First-principles data

Calculations on Si substituting for Al in Ag2TlAlS4 (space group I-4) (1 in 4) with HSE yield a theoretical largest E$_{g}$ near the Fermi energy of 1.335 eV.